Formula  System  Theory  Remark  Defect-pair binding energy with a neighbouring V_Ta (positive: attractive, negative: repulsive) [eV]
Cu on Ta's site in amorphous Ta50N32O18  mean over sites  RPBE on r2SCAN geometries  not checked against measurements; a learned potential made the glass; only 2 sites gave a value; sites were chosen for an easy hop of the host's atom  -0.05